[PET-OMAD-S (machine-learned potential)] orthorhombic Hf2Ti3N5 (space group Immm, #71), (001) face, 22.9 Å slab: surface energy = 2.8 J/m²
[LDA] half-Heusler VFeSb, (110) face, 6.1 Å slab (remark: doubtful: it includes the strain energy of another functional's geometry): surface energy = 2.4 J/m²
[Tersoff (force field)] CSi3 (space group Fmm2), (100) surface, 10.2 Å film: surface energy = 1.6 J/m²
[PBEsol] Zr2PdZn (space group P4/mmm), (110) surface, 7.1 Å film: surface energy = 1.8 J/m²
[MACE-MPA-0 (machine-learned potential)] tetragonal CeHfN2 (space group P4/mmm, #123), (110) face, 9.5 Å slab: surface energy = 0.8 J/m²
[PBE] Heusler Co2MnSi (space group Fm-3m), (110) surface, 5.8 Å film (remark: doubtful: it includes the strain energy of another functional's geometry): surface energy = 2.3 J/m²
[PET-OMat-S (machine-learned potential)] monoclinic Cu6Zn (space group C2/m, #12), (100) face, 15.4 Å slab: surface energy = 1.6 J/m²
[PET-OMat-S (machine-learned potential)] MgFeF4 (space group Cmmm), (100) surface, 6.7 Å film: surface energy = 0.5 J/m²